Calculated properties

- ZrRh3B (Pm-3m), Cu substituting for Rh, 1 in 24: HSE (remark: doubtful: it includes the strain energy of another functional's geometry) substitution energy E_sub 2.58 eV
- ZrTiMoCu (F-43m): optB88-vdW electronic density of states near the Fermi level (within about 0.4 eV) 0.779 states/eV per atom
- Rh-Pt-Zn compound Rh4Pt5Zn (P4/mmm), (101) surface, slab thickness = 8.1 Å: MACE-MPA-0 (machine-learned potential) surface energy σ 1.96 J/m^2
- calcium ruthenium cobalt boride (Ca2Ru3CoB4) (P-4m2), C dopant on a B site (next to 4 Ru), 1 in every 16 substituted: r²SCAN electronic density of states near the Fermi level (within about 0.4 eV) 0.425 states/eV per atom
- Al4ZrSiO10 (Amm2): optB86b-vdW (remark: doubtful: it includes the strain energy of another functional's geometry) formation enthalpy -3.18 eV/atom
- TiSn2PtSe8 (P2/m), neutral Pt-on-Se antisite (next to 2 Sn and 1 Ti), 24-atom cell, from the pure elements: HSE (remark: doubtful: it includes the strain energy of another functional's geometry) defect formation enthalpy ΔH_f 0.74 eV
- strontium calcium yttrium oxide (SrCaY4O8) (Amm2): r²SCAN D_calc 4.998 g/cm³, average nearest-neighbor distance 2.266 Å, cell length a 11.00 Å, unit-cell parameter b 3.333 Å, cell length c 11.08 Å, average distance d_avg from Sr to the 6 nearest atoms 2.588 Å
- rubidium lithium rhodium bromide (Rb2LiRhBr6) (P-3m1), (10-10) surface, slab thickness = 6.3 Å: HSE12s+SOC (remark: doubtful: it includes the strain energy of another functional's geometry) surface energy σ 0.09 J/m^2
- Nb-Rh compound Nb3Rh (Pm-3n), Ti dopant on a Nb site, 1 in every 24 substituted: GGA-PBEsol electronic density of states near the Fermi level (within about 0.4 eV) 0.888 states/eV per atom
- manganese copper germanide (Mn5CuGe2) (Amm2): r²SCAN mean atomic volume 13.2 Å³ per atom
- MgCu2SiS4 (I-42m), Ga dopant on a Si site, 1 in every 4 substituted: r²SCAN cell length a 5.390 Å, cell length c 10.35 Å, mean dopant-site bond length (CN = 4) 2.272 Å, lattice volume change on a per-atom basis 1.125 %
- MgAl2Se4 (I-4), Sb substituting for Se, 1 in 20: HSE calculated energy separation between the highest filled and lowest empty states 1.497 eV, total spin magnetic moment of the cell 1 μB, largest atomic spin magnetic moment 0.356 μB